[PBE] Re5FeSn2 in Amm2, at 15 GPa: calculated Eg = 0.00 eV